Simulation summary

monoclinic In2 O16 P4 Ra3 (space group P2_1/c) / HSE06 / mean atomic volume 15 Å³/atom